Calculated properties

[LAK on r2SCAN geometries] amorphous InGaZnO4 of low density (4.75 g/cm³), O atom (neighbours In at 2.04 Å (which has 5 O), In at 2.06 Å (4 O), In at 2.14 Å (4 O); 2.99 Å from the defect) at interstitial H (charge -1; as H on metal; nearest metals In at 1.7 Å, In at 3.0 Å, Ga at 3.2 Å, In at 3.3 Å and Zn at 3.6 Å) (remark: such values missed their lab check; a learned potential made the glass; usually not the lowest form at this charge): ¹⁷O quadrupolar coupling constant C_Q = 5.04 MHz, ηQ = 0.28
[LAK on r2SCAN geometries] amorphous In-Zn oxide (In:Zn = 1:5), O atom (bonded to 1 In and 3 Zn; 3.55 Å from the defect) at an O vacancy (charge +2; the missing O was bonded to 4 Zn; nearest metals Zn at 1.9 Å, Zn at 2.0 Å, Zn at 2.1 Å, Zn at 2.5 Å and Zn at 2.9 Å) (remark: such values missed their lab check; a learned potential made the glass; the sign means little, as η is near 1): ¹⁷O quadrupolar coupling constant C_Q = 1.70 MHz